Formula, Space group, System, Method, Result
PbSb2O6-type SrSb2O6, P-31m, "(11-20) surface, 5.4 Å film", PET-OMat-S (machine-learned potential), surface formation energy 0.97 J/m²
rhombohedral Mg2Hg2TeSe3, "R3m, no. 160", -, HSE06, theoretical maximum gap around the Fermi energy 0.815 eV; theoretical E_gap (HOMO-LUMO) 0.815 eV